Task: estimate the HSE06+SOC result for the CdS–CdS0.8125Se0.0625Te0.125 heterointerface on a (001) InP substrate.
Answer: conduction-band offset (CdS0.8125Se0.0625Te0.125 minus CdS) -0.008 eV, valence-band offset (CdS minus CdS0.8125Se0.0625Te0.125) -0.476 eV, computed band gap of CdS 2.092 eV and computed band gap of CdS0.8125Se0.0625Te0.125 1.607 eV

Task: estimate the r2SCAN result for nitrogen occupying the silicon site at the interface of GaP grown on (001)-oriented silicon (1.69×10¹⁴ cm⁻²) (remark: another sort of site lies lower).
Answer: substitutional impurity energy in the bulk of the silicon, referenced to the principal interfacial site 0.52 eV, E_rel of an interstitial in bulk Si vs. the main interface site 0.29 eV, ΔE (substituting for Si in Si atomic layer 7, with respect to the main interfacial site) 0.56 eV, ΔE (substituting for Si in Si atomic layer 3, relative to the main interface site) 0.60 eV, relative energy (Si site in the 2nd Si atomic layer vs. main interface site) 0.00 eV and energy at an interstitial site in the interface with respect to the main interfacial site -0.28 eV

Q: What does r2SCAN give for iridium in platinum at 450 K?
A: The grain boundary segregation free energy is -0.003 eV, the GB segregation energy at the energetically preferred site is -0.129 eV and the ΔV per solute atom is -1.123 Å³.

Task: estimate the r2SCAN+rVV10 result for P-6m2 WN(10-10) on I-4 ZnAl2Te4(100).
Answer: shortest interfacial contact distance 3.34 Å and interface dipole potential step ΔV 0.67 eV

Q: What does r2SCAN+rVV10 give for Pm-3m SrTiO3(110) on R-3m GaGeTe(0001)?
A: The work of separation W_sep is 0.28 J/m2, the shortest interfacial contact distance is 3.03 Å and the interface dipole potential step ΔV is 0.12 eV.

Task: estimate the r2SCAN+rVV10 result for R-3c LaAlO3(01-12) on Fm-3m Pt(100) (remark: this method missed its lab check).
Answer: clamped-ion relative permittivity of the film in the thickness direction 4.44

Q: What does HSE06 give for Pt substituting for Ti at the TiC(111)/4H-SiC(000-1) interface (3.05×10¹⁴ cm⁻²) (remark: a lone dopant may differ; an idealized interface; the same calculation in r2SCAN failed its lab check on Si and Ge)?
A: The impurity segregation energy (interface minus bulk TiC) is -0.67 eV and the change in electron barrier height upon doping is 1.15 eV.

Task: estimate the r2SCAN result for Pt_Ni substitutional defect at the interface between NiSi2(001) and Si(001) (1.69×10¹⁴ cm⁻²) (remark: an idealized interface; this method failed its lab check).
Answer: Schottky barrier height for electrons, φBn 0.18 eV and p-type Schottky barrier height 0.60 eV

Task: estimate the r2SCAN+rVV10 with HSE06 band edges result for hexagonal NbSi2(0001) on top of rhombohedral KNdS2(0001) (remark: this method failed a lab check: a barrier's change between two metals on one substrate; 4f levels left out).
Answer: n-type Schottky barrier 2.77 eV and p-type Schottky barrier 0.30 eV

Q: What does r2SCAN with HSE06 band edges give for Ir on 4H-SiC(0001) (remark: this method failed its lab check)?
A: The n-type Schottky barrier is 2.18 eV and the p-type Schottky barrier is 0.96 eV.
Measurements on Ir on SiC (4H) find a Schottky barrier for electrons of 1.46 eV (298 K, as-deposited contact, zero-bias apparent barrier, I-V).

Task: estimate the r2SCAN+rVV10 with HSE06 band edges result for a Cu(111) coating on ZrO2(001) (tetragonal zirconia structure).
Answer: n-type Schottky barrier 1.13 eV
Measurements on Cu on ZrO2 find a Schottky barrier for electrons of 3.25 eV (ALD film on (100) Si, internal photoemission).

Task: estimate the r2SCAN+rVV10 result for the trigonal Ta2N(11-2-1)/cubic Ti3InN(110) interface.
Answer: work of separation W_sep 4.43 J/m2, shortest interfacial contact distance 2.07 Å and contact potential difference 0.79 eV

Q: What does r2SCAN with HSE06 band edges give for CoSn2 on Ga2AsP(001) (remark: this method failed its lab check)?
A: The n-type Schottky barrier is 1.14 eV and the p-type Schottky barrier is 0.67 eV.

Task: estimate the r2SCAN with HSE06 band edges result for Zr2Si on Si(111), with segregated Sn (remark: this method failed its lab check).
Answer: n-type Schottky barrier 0.53 eV and p-type Schottky barrier 0.59 eV

Q: What does r2SCAN+rVV10 with HSE06 band edges give for Sn(100) on ZrO2-ended BaZrO3(001) (cubic perovskite structure)?
A: The n-type Schottky barrier is 1.59 eV.

Task: estimate the r2SCAN+rVV10 with HSE06 band edges result for P-3m1 PdTe2(0001) on I4/m Ba2CaWO6(101) (remark: this method failed a lab check: a barrier's change between two metals on one substrate).
Answer: n-type Schottky barrier 3.47 eV and p-type Schottky barrier 0.77 eV

Q: What does HSE06 give for interfacial Se_Si in the C49-TiSi2(010)/Si(001) contact (1.69×10¹⁴ cm⁻²) (remark: the contact is strongly strained; the reference site may not be converged; a lone dopant may differ; an idealized interface; the same calculation in r2SCAN failed its lab check)?
A: The segregation energy from bulk Si is -2.99 eV, the E_interface − E_bulk(C49-TiSi2) of the dopant is -2.77 eV and the partitioning energy of the impurity between C49-TiSi2 and Si, referenced to bulk Si is -0.22 eV.

Q: What does r2SCAN+rVV10 give for I4/mmm Ba2ZnN2(001) on Pnma Mg2SiO4(101)?
A: The work of separation W_sep is 1.77 J/m2, the shortest interfacial contact distance is 1.95 Å and the interface dipole potential step ΔV is -0.05 eV.

Q: What does dielectric-dependent PBE0 give for the Al0.6P0.4O1.16N0.5/GaN interface (remark: a learned potential made the glass)?
A: The computed insulator bandgap Eg is 6.744 eV.

Task: estimate the r2SCAN+rVV10 result for the cubic KCl(100)/tetragonal Cu2CdGeTe4(001) interface.
Answer: work of separation W_sep 0.29 J/m2, shortest interfacial contact distance 2.41 Å and interface dipole potential step ΔV -1.00 eV

Task: estimate the r2SCAN+rVV10 result for a Zn(0001) coating on Pt2Si(101) (ThH2 type) (remark: this method failed its lab check).
Answer: work of separation W_sep 2.16 J/m2, work of adhesion (capped at twice the metal surface energy) 1.15 J/m2 and contact angle θ 0 °

Q: What does a dielectric-dependent hybrid+SOC give for the PbZr0.75Sn0.25O3–PbHfO3 heterointerface on a (001) LaScO3 substrate?
A: The valence-band offset (PbZr0.75Sn0.25O3 minus PbHfO3) is -0.097 eV, the computed band gap of PbZr0.75Sn0.25O3 is 3.487 eV and the computed band gap of PbHfO3 is 3.482 eV.

Q: What does r2SCAN give for Mg_(Ga,In) at the TiN(001)/In0.5Ga0.5As(001) interface (1.44×10¹⁴ cm⁻²) (remark: the Fermi level reaches a band edge; an idealized interface; this method failed its lab check on Si and Ge)?
A: The Schottky barrier height for electrons, φBn is 0.37 eV and the p-type Schottky barrier height is -0.08 eV.

Task: estimate the r2SCAN+rVV10 with HSE06 band edges result for R-3c GaBO3(10-11) on P42/mnm ZnF2(100).
Answer: valence-band offset (GaBO3 minus ZnF2) 0.59 eV and conduction-band offset (GaBO3 minus ZnF2) 0.75 eV